Q: What does r2SCAN give for a substitutional Na impurity at the Sr site (next to 3 Au and 4 Cu) in Sr-Au-Cu compound Sr2AuCu (P21/m) (substituted fraction x = 1/16)?
A: The mean density of states in a window of roughly ±0.4 eV centred on EF is 0.492 states/eV per atom.

Q: What does HISS give for the (0001) surface plane of lithium zinc silicide (Li2ZnSi) (P63/mmc) (4.1 Å thick film) (remark: doubtful: this k-mesh is coarse for a metal)?
A: The valence band maximum below the vacuum level is 2.2 eV.

Q: What does r²SCAN+D3(BJ) give for NbS5Te3W3 (P3m1)?
A: The a is 3.335 angstrom and the unit-cell parameter c is 25.91 angstrom.

Task: estimate the BEEF-vdW result for Ga substituting for Ge (site 2 of 4) in SnGe5 (C2221) (1 in 20).
Answer: mean density of states in a window of roughly ±0.4 eV centred on EF 0.158 states/eV per atom

Task: estimate the PBEsol result for a substitutional Cu impurity at the Ag site (site 1 of 2) in Co-Ag compound CoAg (P3m1) (substituted fraction x = 1/18).
Answer: mean density of states in a window of roughly ±0.4 eV centred on EF 0.702 states/eV per atom, spin polarization near EF -55.84 %, net spin magnetic moment per cell 30.52 μ_B and highest spin moment of any atom 1.775 μ_B

Task: estimate the SOGGA result for the (11-20) surface plane of Co-Ni-Cu compound CoNiCu3 (R3m) (6.2 Å thick film).
Answer: mean density of states in a window of roughly ±0.2 eV centred on EF 0.927 states/eV per atom, spin polarization near EF -53.46 % and highest spin moment of any atom 1.838 μ_B

Task: estimate the EAM (force field) result for the (110) surface plane of Pd-Cu compound Pd4Cu5 (I4/mmm) (11.3 Å thick film).
Answer: surface energy per unit area 1.6 J m⁻²

Task: estimate the r2SCAN result for the (100) surface of USbSe (P4/nmm) (6.1 Å film).
Answer: E_vac − EF 4.2 eV